First-principles data

Task: estimate the DFT-r2SCAN result for F5GaIn2 (P4/mmm).
Answer: energy separation ΔE to the next valence band 0.56 eV